Simulation summary

bare TiN film surface, (100) orientation, reaction H2S → SH* + H* (dissociative adsorption), cell cross-section 1.16 nm² parallel to the surface | r2SCAN+rVV10 (remark: its electronic state is in doubt) | Bader charge of the reacting Ti atom at the transition state: 1.84 e | Bader charge of the reacting N atom at the transition state: -1.75 e | Bader charge of the reacting S atom at the transition state: -0.37 e | Bader charge of the reacting H atom at the transition state: 0.27 e
hydroxylated anatase TiO2(001) with 4.7×10¹⁴ cm⁻² terminal OH groups, reaction O-Ti(OEt)3* + H2O → O-Ti(OH)(OEt)2* + EtOH (co-reactant's ligand exchange; following O-H* + Ti(OEt)4 → O-Ti(OEt)3* + EtOH; the grafted Ti is bonded to one O and one OH of the surface), cell cross-section 1.28 nm² parallel to the surface | r2SCAN+rVV10 | Bader charge of the reacting Ti atom at the transition state: 2.32 e | Bader charge of the reacting H atom at the transition state: 0.62 e